Computed values

Compound  System  Functional  Remark  In 3d XPS binding energy shift vs. the mean over In atoms in the defect-free film [eV]
amorphous InGaZnO4  In atom (with a share of the trapped electrons; neighbours O at 2.11, 2.15, 2.18, 2.35 and 2.38 Å; nearest metal Zn at 2.71 Å; 1.97 Å from the defect) at an O vacancy (charge 0; the missing O was bonded to 3 In and 1 Zn; nearest metals Zn at 1.6 Å, In at 2.0 Å, In at 2.3 Å, In at 2.5 Å and Zn at 3.0 Å)  r²SCAN ΔSCF  not checked against measurements; a learned potential made the glass  -0.45